ZrMn6Ge6 (P6/mmm, hexagonal), Ga_{Ge} (site 2 of 3), Ga doping level: 5.56% / AM05 / near-Fermi-level density of states (DOS, window half-width ≈ 0.4 eV): 0.618 states/eV per atom / degree of spin polarisation around E_F: 12.38 % / net spin magnetic moment per cell: 34.01 Bohr magnetons / max. atomic spin moment m_s: 1.964 Bohr magnetons
TiNbGaC (P-6m2, hexagonal), Si_{C}, Si doping level: 12.5% / PBEsol / near-Fermi-level density of states (DOS, window half-width ≈ 0.4 eV): 0.367 states/eV per atom
La3YPtCu3 (Pmm2, orthorhombic) / r²SCAN+rVV10 / near-Fermi-level density of states (DOS, window half-width ≈ 0.4 eV): 0.811 states/eV per atom / alloy formation enthalpy from the Pmm2 parent compounds Y4PtCu3 and La4PtCu3: 7.574 meV per atom
RhCo8 (I4/mmm, tetragonal), neutral V_{Co} (next to 11 Co and 1 Rh), 27-site supercell / HISS (remark: doubtful: the cells may be in different spin or electronic states, so their differences needn't come from the stated change) / near-Fermi-level density of states (DOS, window half-width ≈ 0.4 eV): 0.184 states/eV per atom / degree of spin polarisation around E_F: 11.42 % / net spin magnetic moment per cell: 48.41 Bohr magnetons / max. atomic spin moment m_s: 2.244 Bohr magnetons
MgGa2 (I4/mmm), Zn substituting for Mg, 1 in 9 / r²SCAN-L / near-Fermi-level density of states (DOS, window half-width ≈ 0.4 eV): 0.383 states/eV per atom
Pt3In4 (R-3m, rhombohedral), neutral In_{Pt} (next to 6 In and 2 Pt), 28-site supercell / r²SCAN / near-Fermi-level density of states (DOS, window half-width ≈ 0.4 eV): 0.394 states/eV per atom
ZrNi4In (F-43m, cubic) / HISS / near-Fermi-level density of states (DOS, window half-width ≈ 0.4 eV): 0.547 states/eV per atom
LaAlGe (P6_3/mmc, hexagonal), neutral Al_{Ge}, 48-site supercell / optB88-vdW (remark: doubtful) / near-Fermi-level density of states (DOS, window half-width ≈ 0.4 eV): 0.269 states/eV per atom
LaAg5 (F-43m, cubic), neutral N_{i}, 24-site supercell / r²SCAN+D4 / near-Fermi-level density of states (DOS, window half-width ≈ 0.4 eV): 0.433 states/eV per atom
CoIn2Cu2 (Fmmm, orthorhombic) / TM / near-Fermi-level density of states (DOS, window half-width ≈ 0.4 eV): 0.801 states/eV per atom / degree of spin polarisation around E_F: -54.98 % / max. atomic spin moment m_s: 1.479 Bohr magnetons
ordered Mg0.5Zn0.5Sc (P4mm, tetragonal), Ga_{Zn}, 1 of 8 replaced / r²SCAN / near-Fermi-level density of states (DOS, window half-width ≈ 0.4 eV): 0.871 states/eV per atom
Cr3Ge (Pm-3n) / PBEsol / near-Fermi-level density of states (DOS, window half-width ≈ 0.4 eV): 0.752 states/eV per atom
BaPtBiO6 (P312, trigonal), neutral Pt_{i}, 27-site supercell / HSE06 / near-Fermi-level density of states (DOS, window half-width ≈ 0.4 eV): 0.245 states/eV per atom
Ta3W3C2N4 (P3m1), V substituting for W (site 2 of 3), 8.33% V / r²SCAN+D3(BJ)+SOC / near-Fermi-level density of states (DOS, window half-width ≈ 0.4 eV): 0.137 states/eV per atom
Hf5Ir3 (P6_3/mcm, hexagonal), Au_{Ir}, Au doping level: 16.7% / rev-vdW-DF2 / near-Fermi-level density of states (DOS, window half-width ≈ 0.4 eV): 0.866 states/eV per atom
TaNb2Rh3 (P4/mmm), neutral Ta-on-Nb antisite, 24-atom cell / LDA / near-Fermi-level density of states (DOS, window half-width ≈ 0.4 eV): 0.809 states/eV per atom
Fe3Ge (Fm-3m), Si substituting for Ge, 1 in 8 / r²SCAN / near-Fermi-level density of states (DOS, window half-width ≈ 0.4 eV): 0.777 states/eV per atom / degree of spin polarisation around E_F: -49.57 % / max. atomic spin moment m_s: 2.722 Bohr magnetons
CaMgIn (P31m, trigonal) / BLYP / near-Fermi-level density of states (DOS, window half-width ≈ 0.4 eV): 0.607 states/eV per atom
Ca2Pt3InAl4 (P-4m2, tetragonal), Zn_{In}, 1 of 4 replaced / r²SCAN / near-Fermi-level density of states (DOS, window half-width ≈ 0.4 eV): 0.444 states/eV per atom
BaPtZn3 (I4mm), neutral Zn vacancy (4-fold site), 25-atom cell / LDA / near-Fermi-level density of states (DOS, window half-width ≈ 0.4 eV): 0.463 states/eV per atom
Cd2SnSiAs4 (I-42m, tetragonal), neutral Cu_{i}, 32-site supercell / LDA / near-Fermi-level density of states (DOS, window half-width ≈ 0.4 eV): 0.157 states/eV per atom
Ti2Ta2C3 (P-1, triclinic), Sc_{Ta}, 1 of 8 replaced / r²SCAN-L / near-Fermi-level density of states (DOS, window half-width ≈ 0.4 eV): 0.334 states/eV per atom
Nb5W2 (I4/mmm), neutral Nb vacancy (site 2 of 3), 35-atom cell / r²SCAN / near-Fermi-level density of states (DOS, window half-width ≈ 0.4 eV): 0.997 states/eV per atom
RhPdNi2Ge2 (P4mm, tetragonal), neutral V_{Rh}, 24-site supercell / r²SCAN / near-Fermi-level density of states (DOS, window half-width ≈ 0.4 eV): 0.349 states/eV per atom